Calculated properties

DFT (r2SCAN) run on cubic Li-Mg-Hg-Bi compound LiMgHgBi (space group F-43m, cubic) finished: electron effective mass m* = 0.14 m₀
r2SCAN+U+rVV10 run on trigonal cesium silver cobalt chloride (Cs3AgCo2Cl8) (space group P-3m1, trigonal) finished: electron effective mass m* = 8.10 m₀
r2SCAN+rVV10 run on KLiPa2S6 (space group R3) finished: electron effective mass m* = 13.00 m₀
r2SCAN+rVV10 run on monoclinic sodium cadmium chloride (Na2Cd3Cl8) (space group C2/m, monoclinic) finished: electron effective mass m* = 0.43 m₀
r2SCAN+rVV10 run on C10H9BrCuNS (space group P-1) finished: electron effective mass m* = 9.30 m₀
DFT (r2SCAN) run on L21 Fe2TaAl finished: electron effective mass m* = 1.20 m₀
r2SCAN+rVV10 run on monoclinic rubidium promethium thulium selenide (Rb3Pm2TmSe6) (space group C2/m, monoclinic) finished: electron effective mass m* = 0.53 m₀
r2SCAN+rVV10 run on monoclinic cesium thulium yttrium sulfide (Cs3Tm2YS6) (space group C2/m, monoclinic) finished: electron effective mass m* = 0.47 m₀
r2SCAN+rVV10 run on orthorhombic C7H7BF3KO (space group Pca21, orthorhombic) finished: electron effective mass m* = 4.30 m₀
DFT (r2SCAN) run on cubic potassium sodium indium hydride (K2NaInH6) (space group Fm-3m, cubic) finished: electron effective mass m* = 0.36 m₀
r2SCAN+rVV10 run on monoclinic C4H4CuN2O4Re (space group P21/c, monoclinic) finished: electron effective mass m* = 2.40 m₀
r2SCAN+rVV10 run on monoclinic strontium magnesium iodide (SrMgI4) (space group P2/m, monoclinic) finished: electron effective mass m* = 0.40 m₀
r2SCAN+rVV10 run on monoclinic lithium cerium actinium telluride (Li2CeAcTe4) (space group P2/m, monoclinic) finished: electron effective mass m* = 6.50 m₀
r2SCAN+rVV10 run on Tl3P11 (space group Cm) finished: electron effective mass m* = 0.60 m₀
r2SCAN+rVV10 run on tetragonal francium potassium tantalum telluride (Fr2KTaTe4) (space group I-42m, tetragonal) finished: electron effective mass m* = 0.88 m₀
DFT (r2SCAN) run on perovskite-type RbNbO3 (space group Amm2, orthorhombic) finished: electron effective mass m* = 0.70 m₀
r2SCAN+U+rVV10 run on monoclinic Mn3TeO8 (space group C2/m, monoclinic) finished: electron effective mass m* = 1.50 m₀
r2SCAN+rVV10 run on triclinic C24H28Ni2 (space group P-1, triclinic) finished: electron effective mass m* = 2.40 m₀
DFT (r2SCAN) run on triclinic K2MgSi3O8 (space group P1, triclinic) finished: electron effective mass m* = 0.50 m₀
r2SCAN+rVV10 run on orthorhombic NHS7 (space group Pnma, orthorhombic) finished: electron effective mass m* = 1.80 m₀
r2SCAN+rVV10 run on BaAuScTe2Se (space group Cmcm) finished: electron effective mass m* = 0.75 m₀
r2SCAN+rVV10 run on triclinic C14H28Cu2O20 (space group P-1, triclinic) finished: electron effective mass m* = 11.00 m₀
DFT (r2SCAN) run on LaPO4 (space group I41/a) finished: electron effective mass m* = 48.00 m₀
r2SCAN+rVV10 run on AgP10 (space group P-1) finished: electron effective mass m* = 0.91 m₀